[r2SCAN meta-GGA] Mg₂IrIn (P6₃/mmc): E_form = -0.38 eV atom⁻¹